Calculated properties

r2SCAN meta-GGA gives a (1 1 0) slab of CeSi2 [I41/amd] (d_slab = 7.1 Å) a mean nearest-neighbor separation of 2.588 Å, a distance between the top and bottom atomic planes of the slab of 5.815 Å and a shortest interatomic contact of 2.321 Å. r2SCAN meta-GGA predicts that Ni5V [Cmmm] has a lattice constant a of 3.498 Å, a cell parameter along the b axis of 10.40 Å and a length of lattice vector c of 3.530 Å. DFT-LDA gives a (11-20) slab of ordered InP0.6As0.4 [R-3m] (d_slab = 5.8 Å) (remark: doubtful: it includes the strain energy of another functional's geometry) a γ_surf of 0.76 J/m². r2SCAN meta-GGA gives neutral silver on the scandium site (14-fold site) in GaAgPd2Sc4 [R-3m] (cell size N_atoms = 32) an electronic density of states near the Fermi level (within about 0.4 eV) of 0.603 states/eV per atom.